Q: What does HSE12+SOC give for ZrAl₈B₁₈ [C2/c] (middle one of the dopant pairs) (remark: doubtful: it includes the strain energy of another functional's geometry)?
A: The energy of the pair relative to the two isolated defects is 0.278 eV.

Task: estimate the HSE06+D3(BJ) result for the V_Te (q = 0) defect (site 2 of 2) in Pt₃S₂Se₂Te₂ [Cm] (36-site supercell).
Answer: near-Fermi-level density of states (DOS, window half-width ≈ 0.4 eV) 0.200 states/eV per atom

Task: estimate the rev-vdW-DF2 result for the (100) surface plane of Zr₂AuGe₂ [P4/mbm] (d_slab = 3.4 Å) (remark: doubtful: it includes the strain energy of another functional's geometry).
Answer: E_surf 1.55 J/m2

Task: estimate the HSE03+SOC result for the (110) surface plane of TaNiAl₂ [P4/mmm] (d_slab = 10.0 Å).
Answer: theoretical VBM–CBM gap 0.00 eV

Q: What does HSE03 give for the (100) surface plane of YNiGe₂ [Cmcm] (d_slab = 6.1 Å)?
A: The work function is 4.27 eV.

Task: estimate the PET-OMAD-S (machine-learned potential) result for the (110) surface plane of TaW₄Mo₅ [P4/mmm] (d_slab = 8.9 Å).
Answer: E_surf 3.19 J/m2

Task: estimate the r2SCAN+rVV10 result for the Sc_Zn (q = 0) defect in Sc₄Pd₂NiZn [R3̄m] (32-site supercell, all Δμ = 0 relative to the elemental phases).
Answer: formation energy E_f 1.78 eV

Q: What does rVV10 give for a 2D form of Ag₂TeI₆ [P3̄1m] (thickness 1 layer)?
A: The cleavage energy Ecl is 0.29 J/m2.

Task: estimate the hybrid DFT (HSE06) result for the (110) surface plane of CaPtAs [Pmc2₁] (d_slab = 3.9 Å).
Answer: electron affinity (EA) 2.07 eV

Q: What does r2SCAN+SOC give for a neutral Be vacancy (next to 4 Te) in Be2Zn4SeTe5 [Cm] (36-atom cell, from the pure elements) (remark: doubtful: it includes the strain energy of another functional's geometry)?
A: The formation energy E_f is 1.89 eV.

Task: estimate the DFT (r2SCAN) result for a neutral Ge-on-Sn antisite in SnGe5 [Pmm2] (24-atom cell).
Answer: average outward movement of the atoms coordinating the defect site -0.126 Å and largest displacement magnitude among host-lattice atoms 0.133 Å

Task: estimate the DFT-PBEsol result for the (110) surface plane of Co₂Pd₂Ni [I4mm] (d_slab = 7.4 Å).
Answer: E_surf 2.17 J/m2

Task: estimate the DFT (LDA) result for C15 PuIr₂.
Answer: near-Fermi-level density of states (DOS, window half-width ≈ 0.4 eV) 2.169 states/eV per atom, near-EF spin polarization 70.80 % and highest spin magnetic moment among all atomic sites 4.701 μ_B

Task: estimate the HSE06+D3 result for a sheet of ScOI [C2/m] (2 layers).
Answer: mean NN distance 2.406 Å, thickness t measured between outermost atomic centres 16.36 Å and average spacing between neighboring layers 9.914 Å

Task: estimate the MS0 result for a neutral Si interstitial in Zr2PdSi2 [P4/mbm] (40-atom cell).
Answer: near-Fermi-level density of states (DOS, window half-width ≈ 0.4 eV) 0.338 states/eV per atom

Task: estimate the DFT (LDA) result for Si₄C [C2/m].
Answer: near-Fermi-level density of states (DOS, window half-width ≈ 0.4 eV) 0.146 states/eV per atom

Q: What does CAM-B3LYP give for Cl substituting for O (3-fold site) in CsOsNO3 [Pnma] (1 in 12)?
A: The theoretical energy separation between the highest filled and lowest empty states is 5.239 eV, the total spin magnetic moment of the cell is 1 μ_B and the highest spin magnetic moment among all atomic sites is 0.323 μ_B.

Task: estimate the LAK result for the V_Mn (q = 0) defect (site 2 of 2) in MgMn₂P₂O₈F₂ [P1] (30-site supercell).
Answer: theoretical energy separation between the highest filled and lowest empty states 0.370 eV

Task: estimate the DFT (r2SCAN) result for GdCuOSe [P4/nmm].
Answer: theoretical VBM–CBM gap 1.83 eV

Task: estimate the DFT-PBEsol result for NiAgCu₁₂Ge₂ [Imm2].
Answer: near-Fermi-level density of states (DOS, window half-width ≈ 0.4 eV) 0.339 states/eV per atom and mixing energy relative to AgCu₆Ge and NiCu₆Ge in the P6̄m2 structure -0.301 meV per atom

Q: What does HSEsol give for the (101) surface plane of VSn₂ [I4/mcm] (d_slab = 8.3 Å)?
A: The near-Fermi-level density of states (DOS, window half-width ≈ 0.2 eV) is 0.444 states/eV per atom.

Q: What does DFT (r2SCAN) give for the V_Pd (q = 0) defect (next to 8 Pd and 4 Ti) in TiMnPd₆ [P4/mmm] (32-site supercell)?
A: The average outward movement of the atoms coordinating the defect site is -0.057 Å and the largest displacement magnitude among host-lattice atoms is 0.079 Å.

Q: What does HISS give for the (112̄0) surface plane of MnFe₂Ni [R3̄m] (d_slab = 4.9 Å) (remark: doubtful: it includes the strain energy of another functional's geometry)?
A: The E_surf is 1.42 J/m2.

Task: estimate the vdW-DF2 result for a neutral Cu-on-Zr antisite in CaZrCu2 [P4/mmm] (32-atom cell, from the pure elements) (remark: doubtful: it includes the strain energy of another functional's geometry).
Answer: formation energy E_f 0.35 eV

Task: estimate the DFT (r2SCAN) result for the (100) surface plane of CaCo₂B₂N [I4/mmm] (d_slab = 5.1 Å).
Answer: work function 3.88 eV

Task: estimate the TM result for iridium monoboride [P6̄m2].
Answer: near-Fermi-level density of states (DOS, window half-width ≈ 0.4 eV) 0.348 states/eV per atom

Task: estimate the hybrid DFT (HSE06) result for a vanadium-for-Nb substitution (next to 4 C and 1 N) in Zr₂Nb₂CN [P4mm] (1-in-8 replacement).
Answer: near-Fermi-level density of states (DOS, window half-width ≈ 0.4 eV) 0.437 states/eV per atom

Task: estimate the DFT (r2SCAN) result for a neutral Ga-on-Li antisite (site 1 of 2) in Cs2Li3GaO4 [Ibam] (40-atom cell, from the pure elements).
Answer: formation energy E_f 4.03 eV

Q: What does DFT-PBEsol give for the Mg_Ca defect in Ca₂PtAl₃ [R3̄m] (25% Mg substitution)?
A: The near-Fermi-level density of states (DOS, window half-width ≈ 0.4 eV) is 0.429 states/eV per atom.

Q: What does DFT-PBEsol give for the (101) surface of AgTaO3 [P4/mbm] (6.4 Å film)?
A: The E_surf is 0.66 J/m2.

Q: What does DFT (r2SCAN) give for the Se_Te (q = 0) defect in a sheet of CuBiSeTe (32-site supercell)?
A: The thickness t measured between outermost atomic centres is 10.86 Å, the average outward movement of the atoms coordinating the defect site is -0.175 Å and the largest displacement magnitude among host-lattice atoms is 0.183 Å.

Task: estimate the SevenNet-l3i5 (machine-learned potential) result for the Ag_Mn defect in CuAu-I-type PtMn (1-in-16 replacement) (remark: doubtful: it relaxed to a cell whose proportions differ from the given one's by over 8%).
Answer: substitution energy 1.07 eV